Calculated properties

Al3InAsSb3 (R3m), (11-20) surface, 4.3 Å film by HSEsol -> ionisation energy 4.63 eV
HfO2 (P42/nmc), (100) surface, 7.1 Å film by LDA -> ionisation energy 6.03 eV
Pb3SeTe2 (Immm), (001) surface, 20.1 Å film by PBE -> ionisation energy 4.43 eV
tetragonal zirconium oxide(100) slab, 9.0 Å film by vdW-DF-cx -> ionisation energy 5.22 eV
Cd3Se2Te(11-20) slab (No. 156), 6.6 Å film by TPSS -> ionisation energy 5.48 eV
Cd5S4Se (Imm2), (100) surface, 8.3 Å film by PBE -> ionisation energy 5.97 eV
hexagonal indium mononitride(11-20) slab, 7.1 Å film by PBE -> ionisation energy 5.34 eV
Sr2NiWO6 (I4/m), (100) surface, 11.2 Å film by HSE06 (remark: not the ground state) -> ionisation energy 6.28 eV
monoclinic calcium dicarbide-II(010) slab, 8.2 Å film by PBE -> ionisation energy 5.31 eV
Bi2Sb4Se6Te3 (No. 12), two-dimensional crystal, 2 layers by PBE+D3 -> ionisation energy 5.20 eV
germanium-I(001) slab, 10.0 Å film, hydrogen-capped by SCAN -> ionisation energy 4.89 eV
ordered Ga0.5Al0.5P(010) slab (No. 26), 20.2 Å film by PBE -> ionisation energy 5.45 eV
ordered In0.5Ga0.5N(11-20) slab (No. 156), 8.4 Å film by revPBE+D3(BJ) -> ionisation energy 5.23 eV
ordered PbS0.4Se0.4Te0.2(100) slab (No. 107), 8.6 Å film by PBEsol -> ionisation energy 4.52 eV
ordered In0.5Ga0.5S0.5Se0.5 (No. 156), two-dimensional crystal, 3 layers by PBE+D3(BJ) (remark: doubtful) -> ionisation energy 5.43 eV
ordered Mg0.5Zn0.5O(11-20) slab (No. 156), 9.9 Å film by HSE06@PBE -> ionisation energy 7.21 eV